- R-3m Y2C(0001) on P63/mmc InSe(0001): r2SCAN+rVV10 shortest interatomic distance across the interface 2.80 Å, interface dipole Δ -0.889 eV
- Fm-3m Ir2P(110) on Fd-3m La2Hf2O7(110): r2SCAN+rVV10 shortest interatomic distance across the interface 2.08 Å, interface dipole Δ 1.86 eV